{"formula": "TiNbMoGe", "sg": "P4mm", "xc": "PBEsol", "ΔEf [eV per atom]": -0.37}
{"formula": "TaSi4C5", "sg": "P3m1", "xc": "HSE06", "ΔEf [eV per atom]": -0.11}
{"formula": "PtMgCaGe2", "sg": "I-4m2", "xc": "WC", "remark": "doubtful: it includes the strain energy of another functional's geometry", "ΔEf [eV per atom]": -0.68}
{"formula": "Sr4SbCl5", "sg": "Immm", "xc": "PBEsol", "ΔEf [eV per atom]": -2.16}
{"formula": "NaBGeO4", "sg": "I-4", "xc": "PBEsol", "ΔEf [eV per atom]": -2.10}
{"formula": "Zn3CdO4", "sg": "P-4m2", "xc": "r2SCAN", "ΔEf [eV per atom]": -1.49}
{"formula": "VSnTa2S8", "sg": "Pmm2", "xc": "LDA", "remark": "doubtful: it includes the strain energy of another functional's geometry", "ΔEf [eV per atom]": -0.82}
{"formula": "MgZr2Ga", "sg": "P4/mmm", "xc": "HSE06", "ΔEf [eV per atom]": -0.27}